Calculated properties

formula; space group; method; result
MgZnGa2; Cmcm; DFT-r2SCAN; "average QTAIM atomic volume of Mg 7.1 Å3; average QTAIM atomic volume of Zn 18.3 Å3; average QTAIM atomic volume of Ga 22.4 Å3"
monoclinic Hf2ZrNi2Pt2As4; Pm, monoclinic; DFT-r2SCAN; "average QTAIM atomic volume of Hf 13.5 Å3; average QTAIM atomic volume of Zr 13.2 Å3; average QTAIM atomic volume of Ni 12.6 Å3; average QTAIM atomic volume of Pt 21.0 Å3; average QTAIM atomic volume of As 20.0 Å3"
Sr2GeO4; Pna21; DFT-r2SCAN; "average QTAIM atomic volume of Sr 16.8 Å3; average QTAIM atomic volume of Ge 7.8 Å3; average QTAIM atomic volume of O 15.7 Å3"
rhombohedral lithium indium rhodium oxide (Li4In3RhO8); R-3m, rhombohedral; DFT-r2SCAN; "average QTAIM atomic volume of Li 3.2 Å3; average QTAIM atomic volume of In 11.2 Å3; average QTAIM atomic volume of Rh 12.2 Å3; average QTAIM atomic volume of O 13.6 Å3"
hexagonal Ta-Mo-Co compound TaMoCo6; P-6m2, hexagonal; DFT-r2SCAN; "average QTAIM atomic volume of Ta 12.5 Å3; average QTAIM atomic volume of Mo 13.2 Å3; average QTAIM atomic volume of Co 11.4 Å3"
triclinic C22H24O6S2; P-1, triclinic; r2SCAN+rVV10; "average QTAIM atomic volume of C 9.0 Å3; average QTAIM atomic volume of H 6.0 Å3; average QTAIM atomic volume of O 14.9 Å3; average QTAIM atomic volume of S 26.1 Å3"
monoclinic BaLaAs2Se6; P2_1/c, monoclinic; r2SCAN+rVV10; "average QTAIM atomic volume of Ba 26.5 Å3; average QTAIM atomic volume of La 21.1 Å3; average QTAIM atomic volume of As 20.9 Å3; average QTAIM atomic volume of Se 30.6 Å3"
triclinic C18H36La2O18S6; P-1, triclinic; r2SCAN+rVV10; "average QTAIM atomic volume of La 17.2 Å3; average QTAIM atomic volume of H 4.8 Å3; average QTAIM atomic volume of C 7.6 Å3; average QTAIM atomic volume of O 15.7 Å3; average QTAIM atomic volume of S 26.1 Å3"
Th2Ta6O19; P63/mcm; DFT-r2SCAN; "average QTAIM atomic volume of Th 17.4 Å3; average QTAIM atomic volume of Ta 9.0 Å3; average QTAIM atomic volume of O 13.7 Å3"
monoclinic lanthanum yttrium hafnium nitride (La2YHfN4); P2/m, monoclinic; DFT-r2SCAN; "average QTAIM atomic volume of La 19.1 Å3; average QTAIM atomic volume of Y 12.9 Å3; average QTAIM atomic volume of Hf 11.8 Å3; average QTAIM atomic volume of N 15.0 Å3"
Ba6Sb2N; Cmce; r2SCAN+rVV10; "average QTAIM atomic volume of Ba 35.8 Å3; average QTAIM atomic volume of Sb 57.9 Å3; average QTAIM atomic volume of N 19.8 Å3"
hexagonal lanthanum tristannide; P6_3/mmc, hexagonal; DFT-r2SCAN; "average QTAIM atomic volume of La 24.2 Å3; average QTAIM atomic volume of Sn 29.4 Å3"